{"compound": "a-HfO2 with 6.7 surface OH sites per nm²", "system": "band of the antisymmetric Hf-O stretch of O bonded to two Hf (mixed with the antisymmetric Hf-O stretch of OH bonded to two Hf; one mode per cell) at the reacting site after the step O-H* + O-HfCl3* → (O)2HfCl2* + HCl (earlier: HfCl4 binds at O-H and loses Cl as HCl), 1.2 nm² cell", "method": "r2SCAN+rVV10", "remark": "one small patch, and a learned potential made the glass; the product may have lower forms", "mean length of the stretching bonds [Å]": 1.947, "Cartesian force constant between the bond's two atoms (along the bond) [eV/Å²]": 17.6, "share of the named motion in the band [%]": 63}
{"compound": "amorphous SiO2 with 4.1 OH per nm²", "system": "Cl atom (in ClOV; bonded to V) of the adsorbed product of the step O-H* + O-VOCl2* → (O)2VOCl* + HCl (earlier: VOCl3 binds at O-H and loses Cl as HCl), coverage 0.69 per nm²", "method": "HSE06 ΔSCF on r2SCAN+rVV10 geometries", "remark": "not checked against measurements; one small patch, and a learned potential made the glass; the surface is metastable, as it has a lower form; the product may have lower forms", "core-level Cl 2p3/2 binding-energy shift (relative to Cl bonded to V in gaseous VOCl3) [eV]": -0.65}